Simulation summary

| crystal | symmetry | theory | volume [Å³ per atom] |
|---|---|---|---|
| BaCa2Y6O12 | P-6, No. 174 | r²SCAN | 15 |
| SnAtBr | Pnma, No. 62 | r²SCAN+rVV10 | 35 |
| KEuCuH4 | P2_1/m, No. 11 | r²SCAN | 16 |
| Fr2VCl5 | P4/mmm | r²SCAN+U+rVV10 | 34 |
| Zr3TiMn8 | P1, No. 1 | r²SCAN | 16 |
| CsRb2TcBr8 | P2/m, No. 10 | r²SCAN+rVV10 | 33 |
| La2Ag2Zn | C2/m, No. 12 | r²SCAN | 26 |
| Sr2Pd5Sb3 | Ibam | r²SCAN | 22 |
| SrNi2Al | P63/mmc | r²SCAN | 20 |
| Fe13Si3 | Pm-3m | r²SCAN | 11 |
| Y5Te | P4/mmm | r²SCAN | 31 |
| YRhIr2B | P4/mmm, No. 123 | r²SCAN | 15 |